DFT results

Crystal; Symmetry; System; Method; Remark; Result
Ge4Mo3Si2; No. 12; neutral vacant molybdenum site (next to 5 Ge and 5 Si), 27-atom cell; rMS-RPBEl; -; D(E) averaged from about 0.4 eV below to about 0.4 eV above E_F 0.186 states/eV per atom
As3W2; No. 12; substitutional iridium impurity at the tungsten site (8-fold site), 1 in 12; PBEsol; -; D(E) averaged from about 0.4 eV below to about 0.4 eV above E_F 0.403 states/eV per atom
AgInSn2; No. 123; substitutional cadmium impurity at the silver site, 1 in 9; mBEEF; doubtful; D(E) averaged from about 0.4 eV below to about 0.4 eV above E_F 0.376 states/eV per atom
YbCr2Si2; I4/mmm; Lu substituting for Yb, 1 in 5; r2SCAN; "doubtful: it relaxed to a cell whose proportions differ from the given one's by over 8%; 4f moments left out"; "D(E) averaged from about 0.4 eV below to about 0.4 eV above E_F 0.435 states/eV per atom; spin polarization P close to the Fermi level -3.58 %; total spin magnetic moment of the cell 31.01 Bohr magnetons; maximum site-projected spin moment 3.271 Bohr magnetons"
AlAs2Ga2N; No. 8; neutral vacant aluminum site, 36-atom cell; PBEsol; -; D(E) averaged from about 0.4 eV below to about 0.4 eV above E_F 0.212 states/eV per atom
Cr3Mn3Te8; R-3m; Se substituting for Te (next to 3 Cr and 1 Mn), 1 in 16; r2SCAN; -; "D(E) averaged from about 0.4 eV below to about 0.4 eV above E_F 0.225 states/eV per atom; spin polarization P close to the Fermi level 99.68 %; total spin magnetic moment of the cell 46 Bohr magnetons; maximum site-projected spin moment 4.417 Bohr magnetons"
Ga4N3As; Cm; Pb substituting for Ga (next to 3 N), 1 in 16; HISS; -; D(E) averaged from about 0.4 eV below to about 0.4 eV above E_F 0.062 states/eV per atom
RhV15; No. 221; neutral vacant vanadium site (site 1 of 4), 32-atom cell; MS-B86bl; -; D(E) averaged from about 0.4 eV below to about 0.4 eV above E_F 1.287 states/eV per atom
ordered Zr1.25Ti0.75N; No. 25; neutral interstitial hydrogen atom, 36-atom cell; LDA; -; D(E) averaged from about 0.4 eV below to about 0.4 eV above E_F 0.535 states/eV per atom
LaIrSn; P31m; As substituting for Sn, 1 in 9; r²SCAN+SOC; -; D(E) averaged from about 0.4 eV below to about 0.4 eV above E_F 0.506 states/eV per atom
IrNiSi4; No. 166; substitutional antimony impurity at the silicon site (4-fold site), 1 in 16; r²SCAN+SOC; -; D(E) averaged from about 0.4 eV below to about 0.4 eV above E_F 0.231 states/eV per atom
PdNb2S6; C2/m; -; r²SCAN+rVV10; -; D(E) averaged from about 0.4 eV below to about 0.4 eV above E_F 0.132 states/eV per atom
HfMoSb; No. 139; -; r²SCAN-L; -; D(E) averaged from about 0.4 eV below to about 0.4 eV above E_F 0.323 states/eV per atom
V2AlN; R-3m; neutral N interstitial, 28-atom cell; rMS-RPBEl; -; D(E) averaged from about 0.4 eV below to about 0.4 eV above E_F 0.769 states/eV per atom
Mo8V; No. 139; neutral vacant molybdenum site (next to 6 Mo and 2 V), 27-atom cell; HSE06; -; D(E) averaged from about 0.4 eV below to about 0.4 eV above E_F 0.557 states/eV per atom
2H-NbS2; -; -; vdW-DF2; -; D(E) averaged from about 0.4 eV below to about 0.4 eV above E_F 0.751 states/eV per atom
Al5MoRhW; No. 123; substitutional silicon impurity at the aluminum site (next to 6 Al, 2 Mo, 2 Rh and 2 W), 1 in 20; r²SCAN+SOC; -; D(E) averaged from about 0.4 eV below to about 0.4 eV above E_F 0.594 states/eV per atom
Ta4Pt; P-1; -; r2SCAN; -; "D(E) averaged from about 0.4 eV below to about 0.4 eV above E_F 0.721 states/eV per atom; arithmetic mean of the Voigt and Reuss shear moduli 79.52 GPa; Hill-averaged Young's modulus 213.5 GPa; ν_H 0.343; longitudinal wave velocity of the polycrystalline aggregate 4.348 km/s; speed of sound (shear waves, polycrystal) 2.128 km/s"
V2GaC; P63/mmc; Se substituting for C, 1 in 8; PBEsol; -; D(E) averaged from about 0.4 eV below to about 0.4 eV above E_F 0.649 states/eV per atom
corundum-type O3Ti2; -; substitutional lithium impurity at the titanium site, 1 in 16; r2SCAN; -; D(E) averaged from about 0.4 eV below to about 0.4 eV above E_F 0.402 states/eV per atom
Si4CGe3; Pmm2; Pb substituting for Si (site 8 of 8), 12.5% Pb; TASK; -; D(E) averaged from about 0.4 eV below to about 0.4 eV above E_F 0.113 states/eV per atom
Ti6CSb2; P-62m; neutral Sb vacancy, 27-atom cell; PBEsol; -; D(E) averaged from about 0.4 eV below to about 0.4 eV above E_F 0.890 states/eV per atom
ordered SrMg0.5Zn0.5; No. 123; substitutional lithium impurity at the zinc site, 25% Li; r²SCAN+D3(BJ); -; D(E) averaged from about 0.4 eV below to about 0.4 eV above E_F 0.786 states/eV per atom
AgCo3Ti8; No. 123; -; r2SCAN; -; "D(E) averaged from about 0.4 eV below to about 0.4 eV above E_F 0.741 states/eV per atom; spin polarization P close to the Fermi level 4.48 %; maximum site-projected spin moment 1.222 Bohr magnetons"
Cu5Pt7; No. 25; substitutional cobalt impurity at the platinum site (site 5 of 5), 7.14% Co; PBEsol; -; "D(E) averaged from about 0.4 eV below to about 0.4 eV above E_F 0.787 states/eV per atom; spin polarization P close to the Fermi level -15.05 %; total spin magnetic moment of the cell 2.409 Bohr magnetons; maximum site-projected spin moment 1.866 Bohr magnetons"
Ti5In3; Cmmm; neutral In interstitial, 32-atom cell; LDA; -; D(E) averaged from about 0.4 eV below to about 0.4 eV above E_F 1.169 states/eV per atom
Ir4Ni5; I4/mmm; neutral Ir vacancy, 27-atom cell; MS1; -; D(E) averaged from about 0.4 eV below to about 0.4 eV above E_F 1.345 states/eV per atom
S2Se2SnV; No. 6; -; rVV10; -; "D(E) averaged from about 0.4 eV below to about 0.4 eV above E_F 0.545 states/eV per atom; spin polarization P close to the Fermi level 41.53 %; maximum site-projected spin moment 0.846 Bohr magnetons"
Fe4Si2Zr; No. 136; -; LDA; -; "D(E) averaged from about 0.4 eV below to about 0.4 eV above E_F 0.993 states/eV per atom; spin polarization P close to the Fermi level -2.85 %; maximum site-projected spin moment 0.757 Bohr magnetons"
PbOsO3; I41/amd; neutral Os vacancy, 40-atom cell; r2SCAN; -; D(E) averaged from about 0.4 eV below to about 0.4 eV above E_F 0.573 states/eV per atom
Cu5Mo; No. 123; substitutional gold impurity at the copper site (site 2 of 3), 1 in 45; SG4; doubtful; D(E) averaged from about 0.4 eV below to about 0.4 eV above E_F 0.478 states/eV per atom
AlCo2Mo; No. 225; neutral antisite aluminum on the cobalt sublattice, 32-atom cell; HSE06; -; "D(E) averaged from about 0.4 eV below to about 0.4 eV above E_F 0.326 states/eV per atom; spin polarization P close to the Fermi level 76.42 %; total spin magnetic moment of the cell 24.13 Bohr magnetons; maximum site-projected spin moment 1.785 Bohr magnetons"